Task: estimate the r²SCAN+U result for triclinic Co2Mn3Ti(PO4)6 (space group P1).
Answer: elastic constant (C24) -0.8 GPa, elastic constant (C25) 15.3 GPa, elastic constant (C26) -1.4 GPa, elastic constant (C34) -1.1 GPa, elastic constant (C35) 11.4 GPa and elastic constant (C36) -1.8 GPa

Task: estimate the r²SCAN result for monoclinic TiTa2VC4 (space group P2/m).
Answer: elastic constant (C44) 236 GPa, elastic constant (C55) 233 GPa, elastic constant (C66) 219 GPa, elastic constant (C15) -26.6 GPa, elastic constant (C25) 12.4 GPa and elastic constant (C35) -6.6 GPa

Q: What does r²SCAN give for anti-ThCr2Si2-type Dy2BiO2?
A: The elastic constant (C11) is 150 GPa, the elastic constant (C12) is 73.8 GPa, the elastic constant (C13) is 37.3 GPa, the elastic constant (C33) is 122 GPa, the elastic constant (C44) is 23.9 GPa and the elastic constant (C66) is 63.4 GPa.

Task: estimate the r²SCAN result for Sc2SiAs (space group Cmcm).
Answer: elastic constant (C44) 39.0 GPa, elastic constant (C55) 100 GPa and elastic constant (C66) 54.5 GPa

Task: estimate the r²SCAN result for tetragonal SrPd2As2 (space group I4/mmm).
Answer: elastic constant (C11) 152 GPa, elastic constant (C12) 57.3 GPa, elastic constant (C13) 47.2 GPa, elastic constant (C33) 117 GPa, elastic constant (C44) 18.5 GPa and elastic constant (C66) 11.2 GPa

Q: What does r²SCAN give for orthorhombic TiCuB (space group Cmcm)?
A: The elastic constant (C11) is 310 GPa, the elastic constant (C12) is 114 GPa, the elastic constant (C13) is 139 GPa, the elastic constant (C22) is 364 GPa, the elastic constant (C23) is 81.5 GPa and the elastic constant (C33) is 403 GPa.

Q: What does r²SCAN give for tetragonal YScMg4Zn2 (space group P-4m2)?
A: The elastic constant (C11) is 111 GPa, the elastic constant (C12) is 9.7 GPa, the elastic constant (C13) is 40.3 GPa, the elastic constant (C33) is 81.1 GPa, the elastic constant (C44) is 49.9 GPa and the elastic constant (C66) is 20.1 GPa.

Q: What does r²SCAN give for Zr2Mn3Fe (space group C2)?
A: The elastic constant (C46) is 6.3 GPa.

Task: estimate the r²SCAN+rVV10 result for YInSe2 (space group R-3m).
Answer: elastic constant (C11) 77.9 GPa, elastic constant (C12) 20.9 GPa, elastic constant (C13) 27.6 GPa, elastic constant (C33) 78.0 GPa, elastic constant (C44) 26.7 GPa and elastic constant (C14) 10.6 GPa

Task: estimate the r²SCAN result for ScNiRu2Ga4 (space group R-3m).
Answer: elastic constant (C11) 268 GPa, elastic constant (C12) 132 GPa, elastic constant (C13) 97.9 GPa, elastic constant (C33) 88.6 GPa, elastic constant (C44) 63.7 GPa and elastic constant (C14) -44.7 GPa

Q: What does r²SCAN give for tetragonal Mg2NbPd9 (space group P4/mmm)?
A: The elastic constant (C11) is 209 GPa, the elastic constant (C12) is 146 GPa, the elastic constant (C13) is 131 GPa, the elastic constant (C33) is 199 GPa, the elastic constant (C44) is 87.6 GPa and the elastic constant (C66) is 92.1 GPa.

Task: estimate the r²SCAN+U result for rhombohedral ScTaV2O6 (space group R3).
Answer: elastic constant (C15) 5.4 GPa